First-principles data

With PET-OMat-S (machine-learned potential), we obtain for Ti2Ir3Al (space group P4/mmm) a lowest zone-center optical phonon frequency (negative if imaginary) of 56.54 1/cm.
With CAM-B3LYP, we obtain for Rb2CsAsF6 (space group R3, rhombohedral) a lowest zone-center optical phonon frequency (negative if imaginary) of 59.52 1/cm.
With rev-vdW-DF2, we obtain for Pt2SeS (space group Fmmm, orthorhombic) (uniaxially strained by -1.5% along [100]) a lowest zone-center optical phonon frequency (negative if imaginary) of 60.90 1/cm.
With r2SCAN meta-GGA, we obtain for Hg6SeTe5 (space group P-4m2, tetragonal) a lowest zone-center optical phonon frequency (negative if imaginary) of 13.29 1/cm.
Calculations on YNb2Ni2 (space group I4/mmm) with DFT (PBEsol) yield a lowest zone-center optical phonon frequency (negative if imaginary) of -115.9 1/cm.
Calculations on ZnBa2Ge (space group Fm-3m, cubic) (cell parameters taken from Ba2ZnSn) with DFT (PBEsol) yield a lowest zone-center optical phonon frequency (negative if imaginary) of 57.87 1/cm.
With PET-MAD-S 1.6 (machine-learned potential), we obtain for SnAlMg4 (space group P4/mmm, tetragonal) a lowest zone-center optical phonon frequency (negative if imaginary) of 99.99 1/cm.
Calculations on Al3BN2P2 (space group P-4m2, tetragonal) (+2.4% biaxial strain parallel to (001)) with optB88-vdW yield a lowest zone-center optical phonon frequency (negative if imaginary) of 181.2 1/cm.
With r2SCAN meta-GGA, we obtain for AlCuNi2 (space group I4/mmm, tetragonal) a lowest zone-center optical phonon frequency (negative if imaginary) of 199.1 1/cm.
Calculations on HgCdS2 (space group P-4m2, tetragonal) with DFT (PBEsol) yield a lowest zone-center optical phonon frequency (negative if imaginary) of 24.77 1/cm.
Calculations on Hf2TaCN (space group R3m) with DFT (PBEsol) yield a lowest zone-center optical phonon frequency (negative if imaginary) of 88.00 1/cm, a phonon contribution to the basal-plane electrical resistivity at room temperature of 37.26 μΩ cm, a c-axis ρe-ph at room temperature of 23.82 μΩ cm, an EPC constant λ of 0.282 and an electronic mean free path ℓ at room temperature of 8.544 nm.
Calculations on GaAu3Ba2 (space group Pmm2, orthorhombic) with PET-OMat-S (machine-learned potential) yield a lowest zone-center optical phonon frequency (negative if imaginary) of 43.79 1/cm.